Within DFT (r2SCAN), a N–Si defect pair (N_O–Si_Ga) in monoclinic GaInO4Zn [P2/m] (Ga and Zn ordered in rows, charge +2, C1 symmetry, atom: the defect's N, with 1 O, 1 Si, 1 Ga and 1 Zn as neighbours) is found to have a largest eigenvalue of the on-site force-constant matrix (all other atoms held fixed) of 29.3 eV/Å², a second-largest eigenvalue of the single-atom Hessian (all other atoms frozen) of 14.3 eV/Å² and a smallest eigenvalue of the on-site force-constant matrix with all other atoms held fixed of 12.6 eV/Å². regular Zn–O bond near the interface between amorphous In3GaZn2O8 and amorphous HfO2 on top of it (0.4 Å into the amorphous HfO2 from interface 2, total charge 0, reaction: Zn-O + H2 → Zn-H + H-O) was studied in RPBE (remark: one path at one site in one model; the bonds that change differ from those named; not checked against measurements), where its ΔE‡ (forward) equals 0.75 eV, its back-reaction barrier, Eb,rev equals 0.66 eV and its total-energy change from initial to final state equals 0.08 eV. The reaction [C4H10O3P]* + Mo(cht)(CO)3 → [C4H10O3P]Mo(cht)(CO)2* + CO (Mo(cht)(CO)3 = tricarbonyl(cycloheptatriene)molybdenum) at a full inhibitor layer of butylphosphonic acid (bound by BuPO3H2 + OH* → PC4H10O3* + H2O; 5.4 per nm²), less one molecule per cell, on amorphous Al2O3 with 7.2 OH per nm² (1.11 nm² cell) was studied in rev-vdW-DF2//r2SCAN+rVV10 (remark: not checked against measurements; one patch of a glass that a learned potential made; the reference layer relaxed to a lower form; the slab has a lower form), where its reaction energy with the products still adsorbed, referenced to the separated reactants equals 1.55 eV. A Ge–O defect pair (Ge_Si–O_N) in beta-N4Si3 (q = 0, S = 1/2, 3-fold coordinated N site with a mean Si–N distance of 1.73 Å, approximate Cs symmetry) was studied in hybrid DFT (HSE06) (remark: this charge is never the stable one), where its combined contribution of all germanium atoms to the net spin magnetisation equals 0.53 electrons, its combined contribution of all nitrogen atoms to the net spin magnetisation equals 0.44 electrons, its combined contribution of all oxygen atoms to the net spin magnetisation equals 0.00 electrons and its combined contribution of all silicon atoms to the net spin magnetisation equals 0.03 electrons. substitutional N at the O site in a-InGaZnO with In:Ga:Zn = 3:1:1 (site mean) was studied in DD-PBE0 (remark: a learned potential made the glass; not checked against measurements, and a related check on crystals missed), where its (-/+) CTL below the CBM equals 0.85 eV and its (-/+) CTL above the VBM equals 2.16 eV. charge-compensated Y/Sc co-doped polar orthorhombic HfO2 (Pca2_1) with Y on 3.12% and Sc on 3.12% of cation sites and vacancies on 1.56% of O sites (zero stress, one Hf30YScO63 SQS supercell, coherent switching path through the t-phase) was studied in DFT-PBEsol (remark: not checked against measurements), where its ferroelectric switching barrier equals 62.2 meV per formula unit, its ΔE between final and initial polarization states, E_final − E_initial, with dopants kept on their original sites equals 9.3 meV per formula unit and its c-axis spontaneous polarization, half the polarization change on switching equals 50.3 μC/cm2. Within ωB97M-V//PBE0-D3(BJ), the gas-phase reaction InMe3 + HF → InMe2F + CH4 (remark: not checked against measurements; the barrier from the reactants' complex may be much higher) is found to have a single-step enthalpy barrier at 298 K from separated reactants of 1.2 kJ mol⁻¹, a Gibbs free energy of activation at 298 K and 1 bar (one step, relative to separated reactants) of 40 kJ mol⁻¹, a Gibbs free energy of activation at 500 K and 1 bar (one step, relative to separated reactants) of 67 kJ mol⁻¹ and a Gibbs free energy of activation at 700 K and 1 bar (one step, relative to separated reactants) of 94 kJ mol⁻¹. Within r2SCAN+rVV10, Ca-doped antipolar orthorhombic Pbca ZrO2 with 3.12% Ca on the cation sites and 1.56% charge-compensating O vacancies on the O sites (εxx = εyy = +3% referred to the polar phase's (111) plane, this phase's own lowest-energy orientation, one SQS realization, Zr31CaO63) (remark: not checked against measurements) is found to have a shortest edge length of the pseudo-cubic unit cell of 5.121 Å, an intermediate pseudocubic lattice parameter of 5.158 Å and a length of the longest pseudocubic cell edge of 5.335 Å.